DFT results

Crystal  Symmetry  Case  Theory  Remark  Result
Al–Sc co-doped polar o-phase ZrO2 (Pca2_1) with Al on 6.25% and Sc on 6.25% of cation sites, compensated by vacancies on 3.12% of O sites  -  fully relaxed Zr28Al2Sc2O62 supercell, one special quasi-random structure  GGA-PBEsol  not checked against measurements; a more distorted form of the stress-free polar phase is lower  mean high-frequency relative permittivity 5.30
NiAl  Pm-3m  F interstitial, F at its preferred site, with 2 Al and 2 Ni in its coordination shell  r²SCAN  -  nearest F–Al separation 1.77 angstrom; nearest F–Ni separation 2.11 angstrom; F offset from the nearest ideal Al position 1.49 angstrom
monoclinic (P21/c) ZrO2 with Y on 6.25% of the cation sites and compensating vacancies on 1.56% of the O sites, with the dopants filling adjacent cation planes in turn, normal to the polar phase's c axis  -  stress-free, Zr30Y2O63 cell  LDA  -  mean static dielectric constant at fixed strain 19.0; mean high-frequency relative permittivity 5.19; lowest principal low-frequency permittivity at constant strain, electronic plus ionic 16.0; middle eigenvalue of the static dielectric tensor at fixed strain 19.6; ε_max^S (static, largest principal value) 21.5
θ-Al2O3  C2/m  Hf dopant on an Al site, global-minimum configuration found for each charge state  r²SCAN  the supercell may bias an open shell's anisotropy; not checked against measurements  slope of the defect formation energy versus biaxial strain in the (001) plane (tensile positive) for charge state 0 -284 meV/%; strain derivative of the defect formation energy under uniaxial tension along [100], charge state 0 -73 meV/%
gas-phase reaction Zr(NMe2)2(OH)2 → Zr(NMe2)2(OH) + OH  -  -  a collision-limit estimate on PBE0-D3(BJ)  not checked against measurements  upper bound on log10(k∞/s⁻¹) at 200 °C -38.6; upper bound on log10(k∞/s⁻¹) at 300 °C -28.9; upper bound on log10(k∞/s⁻¹) at 400 °C -22.1
W self-diffusion along the Σ17 (530)[001] symmetric tilt grain boundary in bcc W  -  -  RPBE  the same calculation in r2SCAN missed its lab check  formation energy of a W vacancy, E_f^vac 1.39 eV; self-interstitial formation energy E_f^SIA of W 1.65 eV
SiI3OH adsorbed on Si-terminated Mo5Si3(110)  -  -  rev-vdW-DF2  -  ΔZPE of adsorption 0 eV; Bader net charge Q_ads -0.02 e; ΔΦ_ads at an area of 1.01 nm² per adsorbate -0.57 eV; highest-frequency harmonic mode of the adsorbate 3204 cm⁻¹
the gas-phase dissociative electron attachment e⁻ + CHFBrI → CHFI + Br⁻  -  -  r²SCAN-D4//ωB97X-D3(BJ)  not checked against measurements  thermodynamic threshold energy at 0 K -0.69 eV
single Zn atom on freestanding 1T-TiS2 monolayer with two S vacancies at nearest sites on opposite faces  -  adsorbed state, relaxed  r²SCAN+rVV10  this method missed its lab check  d_⊥ from the sheet mid-plane 1.53 angstrom
solid C17H45GeN3Si4 (SMILES CC(C)(C)C1=[N+]([Si](C)(C)C)[Ge-]([N]([Si](C)(C)C)[Si](C)(C)C)[N]1[Si](C)(C)C)  -  molecular crystal, SG P21/c, 4 f.u./primitive cell  rev-vdW-DF2  this method missed its lab check on differences between like compounds; this functional's sublimation energies depend on the pseudopotentials  magnitude of the static lattice energy (vibrations neglected) 135.1 kJ mol⁻¹; ΔH_subl at 298 K (est., static energy less 2RT) 130.2 kJ mol⁻¹; E_coh (relative to isolated molecules at the in-crystal geometry) 140.6 kJ mol⁻¹; molecular relaxation energy (gas-phase minimum minus isolated molecule at its crystal geometry) -5.5 kJ mol⁻¹
CH2NH2 adsorbed on N-terminated ε-TaN(10-11)  -  -  RPBE//rev-vdW-DF2  the same calculation in rev-vdW-DF2 missed its lab check  energy of formation from CH4(g), NH3(g) and H2(g) 0.32 eV
self-supporting (110)-cut sheet of tetragonal anatase (I41/amd) TiO2 made up of 4 layers of cations  -  clean surface  LDA on r²SCAN+rVV10 geometries  not checked against measurements  surface energy γ (mean of both faces) 1.26 J/m²; abs(E_vac(top face) − E_vac(bottom face)) 0.00 eV